{"compound": "wurtzite ZnO", "space_group": "P6_3mc, hexagonal", "system": "zinc–copper complex (Zn_i–Cu_Zn), charge +1", "method": "r2SCAN", "net atomic charge from Bader analysis for one Zn atom 3.2 Å from the center of the defect [e]": 1.28, "net atomic charge from Bader analysis for one Zn atom 3.4 Å from the center of the defect [e]": 1.28, "mean Bader charge per atom for 3 Zn atoms lying 3.5 Å from the defect center [e]": 1.25, "mean Bader charge per atom for 2 O atoms lying 3.7 Å from the defect center [e]": -1.27}